DFT results

a-InGaZnO (In:Ga:Zn = 2:1:2), 13 O atoms (those within 4 Å of the defect) at an O vacancy with one H 2.2 Å away (charge -1; as H on metal; the missing O was bonded to 1 In and 3 Zn; the metals nearest to the vacant site are Zn at 1.5 Å, In at 1.9 Å, Zn at 2.4 Å, Zn at 2.5 Å and Zn at 3.7 Å) by DFT (r2SCAN) (remark: not checked against measurements; a learned potential made the glass; metals trap two of the electrons, and in HSE06 such forms are almost never as stable as charge +1; without the cell's charged background, about 0.2 eV higher per unit of positive charge) -> mean initial-state ΔEB(O 1s) relative to the same atoms with no defect -0.02 eV
amorphous Ga-Zn oxide (Ga:Zn = 1:1), 12 non-hydroxyl O atoms (those within 4 Å of the defect) at interstitial H (charge +1; as a hydroxyl; nearest metals Zn at 2.5 Å, Ga at 2.5 Å, Zn at 2.5 Å, Zn at 2.6 Å and Ga at 2.8 Å) by DFT (r2SCAN) (remark: not checked against measurements; a learned potential made the glass; includes a lasting rearrangement of the glass; without the cell's charged background, about 0.2 eV higher per unit of positive charge) -> mean initial-state ΔEB(O 1s) relative to the same atoms with no defect 0.14 eV